Sn(NMe2)4 adsorbed on fluorinated rutile TiO2(110), with 5.2 terminal F and 5.2 bridging F per nm², coverage 0.87 per nm², intact by r2SCAN+rVV10 (remark: the gap nearly closes, so it's sensitive to the cell and method; the surface is metastable, as it has a lower form) -> shortest Sn_ads–F_surf bond distance 2.10 Å, largest adsorption-induced change in Sn-N bond length 0.139 Å, largest adsorption-induced change in C-H bond length -0.014 Å, largest adsorption-induced change in C-N bond length -0.013 Å
cubic Mo3Si [Pm-3n], Cr3Si-type, uniaxial tension along [111], other stress components relaxed by DFT-PBEsol -> true stress in tension at 15% strain 30.1 GPa, true stress in tension at 17.5% strain 31.6 GPa, true stress in tension at 20% strain 31.8 GPa, true stress in tension at 22.5% strain 31.1 GPa
NH2NH adsorbed on PF3-precovered Ru(0001) with 2.9 PF3 per nm², surface cell area 1.02 nm² by rev-vdW-DF2 (remark: this method missed its lab check on clean surfaces) -> energy of formation from NH3(g) and H2(g) -0.13 eV, weakening of adsorption relative to the clean surface (positive if weaker) -0.17 eV
cubic NbC [Fm-3m], Be_i by optB86b-vdW on r2SCAN geometries (remark: not checked against measurements) -> E_sol(Be) vs. bulk Be 2.79 eV
hexagonal Al5W [P6_322], Vac_Al-C_i associate, one Al removed from the 2d site by RPBE (remark: not checked against measurements) -> formation energy relative to the most stable C site in the extreme Al-rich limit, where a native defect has zero formation energy 1.40 eV, formation energy relative to the most stable C site in the extreme W-rich limit, where a native defect has zero formation energy 0.92 eV, relative formation energy of C (most stable site = 0) at chemical potentials midway between the two limits 1.16 eV
hydroxylated α-cristobalite SiO2(101) (single silanols, 4.9 OH/nm²), surface O atom (bonded to H and Si, and to Sc of the adsorbate; level with the adsorbate-free surface's top heavy atom) beside the adsorbed product of the step O-Sc(C5H5)2* + O3 → O-Sc(C5H5)(C5H5O3)* (earlier: ScCp3 binds at O-H and loses Cp as CpH), surface coverage 0.61 nm⁻² by r2SCAN on r2SCAN+rVV10 geometries (remark: the product may have lower forms) -> ground-state QTAIM charge of O -1.47 e, Bader charge on core-ionised O, counting the hole's positive charge -0.89 e
water attack facilitated by HF(aq) on the SiN_x model cluster Si(NHSiH3)3-NH2 with rupture of the Si–N bond, 3 additional explicit water molecules, 1 M etchant, associative mechanism by ωB97M-V/SMD//B3LYP-D4 (remark: this method missed its lab check; another of the molecules may react from a side branch more easily; ωB97M-V's Si-N barriers are far below those from measured etch rates) -> Gibbs energy of activation at 25 °C taken as the largest increase from the reactants or any preceding minimum 41.5 kJ/mol, log10 of the per-bond transition state theory rate in s⁻¹ at 25 °C in 1 M etchant 5.5
4H-SiC, C_i-S_C associate, at the h site of C, total magnetic moment 0 μ_B for q = 0 and 1 μ_B for q = -1 by DFT-HSE06 (remark: it has rearranged away from the named sites; from an extrapolated curve; such values missed their lab check) -> reorganisation energy λ for q = -1, starting at the q = 0 equilibrium geometry 0.41 eV, Huang–Rhys factor for lattice relaxation after the charge-state change 0 → -1, evaluated in charge state -1 6.9
orthorhombic Pca2_1 HfO2:Sr (3.12% of cation sites) with compensating vacancies on 1.56% and additional uncompensated vacancies on 1.56% of the O sites, no applied stress, random alloy modelled by one Hf31SrO62 SQS, single-domain, axis convention: 1 the longest axis, 3 parallel to P on the fluorite-referenced branch by DFT-PBEsol (remark: not checked against measurements) -> stiffness matrix element C11 366 GPa, stiffness matrix element C22 365 GPa, stiffness matrix element C33 361 GPa, stiffness matrix element C23 122 GPa, stiffness matrix element C13 115 GPa, stiffness matrix element C12 144 GPa
Br-terminated Si(100)-(2×1) (one Br per dimer atom), C atom (in CH3; bonded to 3 H, and to Si of the surface) of reacted AlMe3 (split into C2H6AlBr (with Br from the slab, with no bond to the surface) and CH3 (on Si)), surface coverage 0.85 nm⁻² by PBEsol ΔSCF on r2SCAN+rVV10 geometries (remark: its lab check passed, but had no case like this; other products may be lower) -> C 1s core ionization energy (relative to the vacuum level of the surface with no adsorbate, calibrated using one experimental peak) 288.99 eV
bare monoclinic HfO2(-111), surface Hf atom (bonded to 6 O and H; 1.4 Å below the adsorbate-free surface's top heavy atom) beside intact adsorbed SiH3(NiPr2), coverage 0.76 per nm² by r2SCAN+rVV10 (remark: at best metastable, as a reacted form is lower) -> minimum bond distance r_min(Hf–O) 2.09 Å, longest Hf–O bond length 2.15 Å, bond length d(Hf-H) 2.16 Å
amorphous oxide of In and Zn in the atomic ratio 2:1, In atom (neighbours O at 2.09, 2.14, 2.21 and 2.23 Å; H at 2.14 Å; nearest metal In at 3.17 Å; 1.76 Å from the defect) at an O vacancy with one H 3.1 Å away (charge 0; as H on metal; the missing O was bonded to 3 In and 1 Zn; the metals nearest to the vacant site are In at 1.8 Å, In at 2.2 Å, In at 2.2 Å, In at 3.4 Å and In at 3.5 Å) by LAK on r2SCAN geometries (remark: not checked against measurements; a learned potential made the glass; the structure isn't a minimum in HSE06; the isotropic part lacks core polarization; this form is never the stable one in HSE06) -> isotropic ¹¹⁵In HFCC 1250 MHz, ¹¹⁵In A-tensor principal value (smallest by absolute value) 1190 MHz, intermediate-magnitude principal value of the ¹¹⁵In hyperfine tensor 1194 MHz, ¹¹⁵In HFCC (largest-magnitude principal component) 1366 MHz
bare Ni(111), ordered monolayer of the phosphonic acid C12H27O3P (R-PO(OH)2 → RPO3H* + ½ H2, R = dodecyl) by BEEF-vdW on rev-vdW-DF2 geometries (remark: this kind of calculation missed its lab check) -> SAM packing density with the lowest energy per adsorbate (3.21 vs 3.85 vs 4.81) 4.81 molecules/nm²
β-Si3N4(0001) with NH2 and NH coverages of 6.0 and 6.0 nm⁻², band of the Si-N stretch of NH2 bonded to Si (mixed with the motion of the slab's own bonds; the lower in wavenumber of 2 such; one mode per cell) at the reacting site after the step N-H* + Hf(NEtMe)4 → N-Hf(NEtMe)3* + HNEtMe, cell area 1.5 nm² by DFT-PBEsol (remark: such values missed their lab check in r2SCAN+rVV10; the product may have lower forms; less sure, as it couples to atoms that were held) -> ω_harm 792 1/cm
a-InGaZnO (In:Ga:Zn = 3:1:1), H atom (of a hydroxyl; nearest O at 1.003 and 1.63 Å; its O has In at 2.20 Å (which has 5 O), In at 2.22 Å (5 O), In at 2.40 Å (6 O)) at interstitial H (charge +1; as a hydroxyl; nearest metals In at 2.6 Å, Ga at 2.7 Å, In at 2.7 Å, In at 2.8 Å and In at 2.8 Å) by DFT-r2SCAN (remark: such values missed their lab check, which had only other elements; a learned potential made the glass) -> ²H quadrupole coupling constant C_Q 0.184 MHz, EFG tensor asymmetry 0.09
monoclinic Ga2O3, Ti_Ga-Be_Ga associate, charge +1, spin 1/2, on the Ga site with 4 O at a mean 1.84 Å and the Ga site with 6 O at a mean 2.00 Å, about Cs symmetry, nucleus: Ti with 6 O at 1.87 to 2.10 Å, part of the defect, 3.51 Å from the atom with the most spin by DFT-HSE06 (remark: transition-metal guests' couplings missed their lab check) -> isotropic HFCC of titanium-47 0.04 MHz, A_dip(⁴⁷Ti) (A∥ = A_iso + 2A_dip) -0.10 MHz
ligand-exchange pathway from PtHCl(CO)2 + SiH4 to PtH2(CO)2 + SiH3Cl in the gas phase by transition-state theory with Eckart tunneling on CCSD(T)//ωB97X-D3(BJ) (remark: not checked against measurements; its basis overbinds saddles with such heavy atoms, so the barrier is probably too low) -> log10 of the bimolecular rate constant in cm³/(molecule·s) at 100 °C (high-pressure limit) -23.3, log10 of the bimolecular rate constant in cm³/(molecule·s) at 200 °C (high-pressure limit) -21.2, log10 of the bimolecular rate constant in cm³/(molecule·s) at 300 °C (high-pressure limit) -19.9, log10 of the bimolecular rate constant in cm³/(molecule·s) at 400 °C (high-pressure limit) -18.9
amorphous oxide of In and Ga in the atomic ratio 2:1, In atom (bonded to 5 O at 2.05 to 2.34 Å), quenched structure 3, no defects by r2SCAN with semicore states (remark: such values missed their lab check, which had only other elements; a learned potential made the glass) -> ¹¹⁵In nuclear quadrupole coupling constant (C_Q) -287 MHz
a single C adatom on bare RuAl(110) by RPBE (remark: the same calculation in r2SCAN+rVV10 missed its lab check on barriers) -> lowest hopping diffusion barrier 1.615 eV
thermal ALD of CoSi2 on Co/Si-terminated CoSi2(110) from Co(iPr-amd)2, then SiH3Cl, doses: 10 Pa for 2 s then 100 Pa for 10 s, with 5 s purges, iPr-amd: N,N'-diisopropylacetamidinate by a mean-field microkinetic model on r2SCAN+rVV10//rev-vdW-DF2 (worse than guessing on published processes) (remark: this model missed its lab check; the precursor already loosens a ligand as it lands; the model has no sink for the precursor's carbon, so any that stays limits growth; the precursor may be bound too weakly, as this method favours another spin; saturation is unsure, as dense layers rebuild the surface; no growth of CoSi2, with solid SiC favoured; that may be false, as this functional puts deposition too far uphill) -> net Co gain per ALD cycle at a substrate temperature of 300 °C 0.00 atoms/nm², net Si gain per ALD cycle at a substrate temperature of 300 °C 0.00 atoms/nm²
interstitial O atom close to the interface between SiO2 and 4H-SiC(11-20), 0.4 Å from interface 2 on the a-SiO2 side, q = 0: 1 C + 2 Si neighbours, q = -2: 2 Si neighbours by DFT-HSE06 (remark: one site in one model; its rebonding leaves an atom further out short of a bond; its depth differs with its charge; this method missed its lab check; includes rebonding) -> vertical -1 → 0 trap level referenced to the VBM of 4H-SiC 0.18 eV, Franck-Condon shift in the final state of the -1 → 0 charge transition 1.63 eV, ΔQ = (Σ mi ΔR_i²)^½ between charge states 0 and -1 8.9 amu^½ Å
bare (0001)-oriented titanium surface, C atom (in C2H5O; bonded to 3 H and C) of reacted EtOH (split into C2H5O (on Ti) and H (on Ti)), surface coverage 0.84 nm⁻² by PBEsol ΔSCF on r2SCAN+rVV10 geometries (remark: its lab check passed, but had no case like this; other products may be lower) -> C 1s core-level binding energy relative to EF (calibrated against one experimental peak) 285.15 eV
a-InGaZnO (In:Ga:Zn = 1:2:1), Ga atom (bonded to 5 O at 1.86 to 1.96 Å), quenched structure 5, no defects by LAK on r2SCAN geometries (remark: such values missed their lab check; a learned potential made the glass) -> C_Q(⁷¹Ga) 7.9 MHz
ordered Hf0.5Zr0.5O2 [Pc], Y_Zr-Y_Zr associate, polar orthorhombic phase, Hf and Zr in alternate (001) planes, charge -1, spin 1/2, about C1 symmetry, nucleus: Y with 8 O at 2.15 to 3.05 Å, part of the defect, 2.4 Å from the atom with the most spin by DD-PBE0 on HSE06 geometries (remark: this charge is never the stable one) -> Voronoi atomic spin population ρ -0.002 electrons